Simulation summary

1. Hf4Ni4SiGe3 (P-43m, cubic): GGA-PBE ρ_calc 9.964 g/cm³, mean NN distance 2.519 Å, unit cell dimension a 5.839 Å, mean Si–neighbor distance (4 nearest neighbors) 2.498 Å, mean Ge–neighbor distance (4 nearest neighbors) 2.539 Å
2. InGaAlSb2As (Pm, monoclinic): r²SCAN ρ_calc 5.084 g/cm³, mean NN distance 2.591 Å, unit cell dimension a 7.523 Å, b 4.329 Å, lattice constant c 10.63 Å, ∠(a, c) of the conventional cell 90.00 deg
3. CdMg2ZnSe4 (P-42m, tetragonal): GGA-PBE ρ_calc 4.211 g/cm³, mean NN distance 2.549 Å, unit cell dimension a 5.994 Å, lattice constant c 5.951 Å, mean Zn–neighbor distance (4 nearest neighbors) 2.506 Å, mean Mg–neighbor distance (4 nearest neighbors) 2.592 Å
4. Hf2TiVO8 (Cm, monoclinic): r²SCAN ρ_calc 6.173 g/cm³, mean NN distance 1.889 Å, unit cell dimension a 12.63 Å, b 3.857 Å, lattice constant c 6.736 Å, ∠(a, c) of the conventional cell 106.8 deg
5. IrRhO4 (Cmmm, orthorhombic): GGA-PBE ρ_calc 9.191 g/cm³, unit cell dimension a 6.387 Å, b 6.447 Å, lattice constant c 3.151 Å, mean Rh–neighbor distance (6 nearest neighbors) 2.002 Å, mean Ir–neighbor distance (6 nearest neighbors) 1.983 Å
6. Sb (Im-3m): GGA-PBE ρ_calc 7.444 g/cm³, mean NN distance 3.280 Å, mean Sb–neighbor distance (10 nearest neighbors) 3.381 Å; vs experimental value: Sb (A7, R-3m): density = 6.62 g/cm³
7. Ta3NbP4 (C2): r²SCAN ρ_calc 9.982 g/cm³, mean NN distance 2.529 Å, unit cell dimension a 4.705 Å, b 11.41 Å, lattice constant c 4.706 Å, ∠(a, c) of the conventional cell 90.08 deg
8. CoRuSi4 (P4/mmm, tetragonal): GGA-PBEsol ρ_calc 5.559 g/cm³, mean NN distance 2.316 Å, mean Co–neighbor distance (8 nearest neighbors) 2.288 Å, mean Ru–neighbor distance (8 nearest neighbors) 2.457 Å
9. W3MoSe8 (Pm): PBE+D3(BJ) ρ_calc 8.704 g/cm³, mean NN distance 2.543 Å, unit cell dimension a 5.911 Å, b 3.281 Å, lattice constant c 12.58 Å, ∠(a, c) of the conventional cell 90.13 deg
10. Na4TiSnO6 (C2, monoclinic): GGA-PBEsol ρ_calc 4.235 g/cm³, mean NN distance 2.103 Å, unit cell dimension a 5.440 Å, b 9.431 Å, lattice constant c 11.00 Å, ∠(a, c) of the conventional cell 99.77 deg
11. LaGe2TaO8 (I-4m2, tetragonal): GGA-PBEsol ρ_calc 6.445 g/cm³, mean NN distance 1.855 Å, unit cell dimension a 6.994 Å, lattice constant c 6.249 Å
12. MnVAlB2 (C2/m, monoclinic): r²SCAN ρ_calc 5.430 g/cm³, mean NN distance 2.015 Å, unit cell dimension a 5.854 Å, b 5.880 Å, lattice constant c 5.686 Å, ∠(a, c) of the conventional cell 105.1 deg
13. TaNb2N3 (R32, rhombohedral): GGA-PBE ρ_calc 10.34 g/cm³, mean NN distance 2.231 Å, unit cell dimension a 5.123 Å, lattice constant c 8.664 Å, mean Ta–neighbor distance (6 nearest neighbors) 2.230 Å, mean Nb–neighbor distance (6 nearest neighbors) 2.239 Å
14. Rb4PdPtC4 (C2/m, monoclinic): GGA-PBEsol ρ_calc 4.457 g/cm³, mean NN distance 2.153 Å, unit cell dimension a 13.94 Å, b 5.341 Å, lattice constant c 9.249 Å, ∠(a, c) of the conventional cell 131.6 deg
15. Sn2Ge3Se2Te2S (Cm, monoclinic): GGA-PBEsol ρ_calc 5.904 g/cm³, mean NN distance 2.696 Å, unit cell dimension a 20.98 Å, b 4.087 Å, lattice constant c 6.002 Å, ∠(a, c) of the conventional cell 100.2 deg
16. BaSrHfPbO6 (Pmmm, orthorhombic): GGA-PBEsol ρ_calc 7.998 g/cm³, mean NN distance 2.239 Å, unit cell dimension a 4.193 Å, b 5.896 Å, lattice constant c 5.933 Å, mean Ba–neighbor distance (12 nearest neighbors) 2.975 Å